| crystal | symmetry | system | method | result |
|---|---|---|---|---|
| GeV3O9 | P4/ncc | - | r2SCANh | theoretical band gap 2.13 eV |
| Y6WO12 | R-3 | - | DD-r2SCANH with spin-orbit coupling | excess of the least direct gap over the band gap by DD-r2SCANH 0.06 eV |
| BaCa$_2$MgO$_8$Si$_2$ | P$\bar{3}$ | (11$\bar{2}$0) surface plane | r²SCAN | surface energy 1.13 J/m² |
| Ba$_3$Fe$_2$O$_6$ | I4/mmm | - | r2SCAN+U | volume 15.6 Å³ per atom |
| Ag$_2$CdS$_3$SeSi | Pc | - | HSE06 | theoretical least direct gap 2.40 eV |
| MgCdZn2O4 | Pmn21 | - | r²SCAN | formation energy -1.82 eV per atom |
| RbSrNb2O6 | P4/mmm | - | r2SCAN+rVV10 | density 5.79 g/cm³; energy above competing phases -30 meV/atom; cohesive energy 6.35 eV/atom; states at Fermi level 0.18 per eV per atom |
| AsNb | Pnma | - | r²SCAN | formation energy -0.72 eV per atom |